Computed values

When Cu_Zn in trigonal Mg2ZnO3 in P-3m1 (1 out of 9) is calculated with r2SCAN+D4, the cell spin magnetic moment is 1 Bohr magnetons and the largest local magnetic moment (spin contribution) is 0.667 Bohr magnetons.
When an atomically thin sheet of orthorhombic LuLaTe6 in Amm2 (1L) is calculated with PBE+D3(BJ), the E_form is -0.90 eV/atom.